When the reaction Si-CH3 + CH3OH → Si-OCH3 + CH4 of one molecule with one Si-CH3 bond in hydrogenated amorphous silicon carbonitride (SiCN:H) with 39% H (modelled as Si36N22C28H54) (at one 1.87 Å bond picked as typical, with the attacked Si bonded to 1 H and 3 C, and the leaving C to 3 H and 1 Si at angles of 105°, 113° and 114° to the bond, in the product) is calculated with r²SCAN+rVV10 (remark: the glass is a bond-switching model), the Si–O_mol distance at the attacked Si is 1.65 Å.
When the reaction Si-CH3 + H2O → Si-OH + CH4 of one molecule with one Si-CH3 bond in organosilicate glass (SiCOH) with CH3/Si = 1 (Si22C22O33H66 model) (one representative 1.84 Å Si–C bond, first shell of attacked Si: 3 O + 1 C, of leaving C: 3 H + 1 Si at 109°, 112° and 112° from the bond, values for the reacted structure) is calculated with r²SCAN+rVV10 (remark: the glass is a bond-switching model), the Si–O_mol distance at the attacked Si is 1.63 Å.
When the reaction Si-H + H2O → Si-OH + H2 of one molecule with one Si-H bond in amorphous hydrogenated silicon-rich nitride (SiN:H) with 13 atomic percent hydrogen (simulation cell Si52N56H16) (at one 1.48 Å bond picked as typical, with the attacked Si bonded to 1 H, 2 N and 1 Si, and the leaving H to 1 Si, in the product) is calculated with r²SCAN+rVV10 (remark: the glass is a bond-switching model), the Si–O_mol distance at the attacked Si is 1.64 Å.
We ran r²SCAN+rVV10 on the reaction Si-F + H2O → Si-OH + HF of one molecule with one Si-F bond in Si36F8O68 model of FSG (SiOF) containing 7 atom % F (at one 1.58 Å bond picked as typical, with the attacked Si bonded to F at 1.58, O at 1.60, O at 1.61 and O at 1.61 Å, and the leaving F to 1 Si, in the product) (remark: the glass is a bond-switching model) and found that its Si–O_mol distance at the attacked Si is 1.61 Å.
We ran r²SCAN+rVV10 on the reaction Si-H + H2O → Si-OH + H2 of one molecule with one Si-H bond in hydrogenated a-SiCN containing 21 atom % H (Si46N32C26H28 supercell) (at one 1.49 Å bond picked for a low transition state and for a low product, with the attacked Si bonded to 1 H and 3 N, and the leaving H to 1 Si, in the product) (remark: the glass is a bond-switching model) and found that its Si–O_mol distance at the attacked Si is 1.64 Å.
We ran r²SCAN+rVV10 on the reaction Si-CH3 + H2O → Si-OH + CH4 of one molecule with one Si-CH3 bond in porous organosilicate glass (SiCOH) with two methyl groups to three Si (modelled as Si27C18O45H54) (at one 1.84 Å bond picked as typical, with the attacked Si bonded to 3 O and 1 C, and the leaving C to 3 H and 1 Si at angles of 111°, 111° and 112° to the bond, in the product) (remark: the glass is a bond-switching model) and found that its Si–O_mol distance at the attacked Si is 1.63 Å.
When the reaction Si-CH3 + H2O → Si-OH + CH4 of one molecule with one Si-CH3 bond in hydrogenated amorphous silicon carbide (a-SiC:H, 42 at.% H, Si40C44H60 cell) (at one 1.89 Å bond picked for a low product, with the attacked Si bonded to 3 C and 1 Si, and the leaving C to 3 H and 1 Si at angles of 107°, 107° and 119° to the bond, in the product) is calculated with r²SCAN+rVV10 (remark: the glass is a bond-switching model), the Si–O_mol distance at the attacked Si is 1.67 Å.
We ran r²SCAN+rVV10 on the reaction Si-H + H2O → Si-OH + H2 of one molecule with one Si-H bond in amorphous hydrogenated silicon nitride (SiN:H) with 20 atomic percent hydrogen (simulation cell Si44N62H26) (at one 1.48 Å bond picked as typical, with the attacked Si bonded to H at 1.48, N at 1.74, N at 1.75 and N at 1.78 Å, and the leaving H to 1 Si, in the product) (remark: the glass is a bond-switching model) and found that its Si–O_mol distance at the attacked Si is 1.63 Å.
When the reaction Si-CH3 + H2O → Si-OH + CH4 of one molecule with one Si-CH3 bond in organosilica glass (SiCOH) with Si:CH3 = 3:1 (model composition Si30C10O55H30) (one representative 1.83 Å Si–C bond, first shell of attacked Si: 3 O + 1 C, of leaving C: 3 H + 1 Si at 110°, 111° and 111° from the bond, values for the reacted structure) is calculated with r²SCAN+rVV10 (remark: the glass is a bond-switching model), the Si–O_mol distance at the attacked Si is 1.63 Å.
When the reaction Si-H + H2O → Si-OH + H2 of one molecule with one Si-H bond in hydrogenated a-Si containing 10 atomic percent hydrogen (represented by H12Si108) (at one 1.5 Å bond picked for a low transition state, with the attacked Si bonded to H at 1.50, Si at 2.32, Si at 2.37 and Si at 2.38 Å, and the leaving H to 1 Si, in the product) is calculated with r²SCAN+rVV10 (remark: a learned potential made the glass), the Si–O_mol distance at the attacked Si is 1.67 Å.